| Crystal | Case | Method | Remark | Fundamental frequency in the Morse oscillator model [cm^-1] |
|---|---|---|---|---|
| α-cristobalite SiO2(101) with 4.9 single silanols per nm² | band of the O-H stretch of weakly hydrogen-bonded OH bonded to Si (the lower in wavenumber of 2 such; 2 modes per cell) at the reacting site after the step Zn-O-H* + HfCl4 → Zn-O-HfCl3* + HCl (earlier: ZnMe2 binds at O-H and loses Me as CH4, then H2O replaces the grafted group's Me with OH, releasing CH4), 1.6 nm² cell | r2SCAN+rVV10 | such values missed their lab check in r2SCAN+rVV10; the product may have lower forms; rough for a hydrogen-bonded group | 3500 |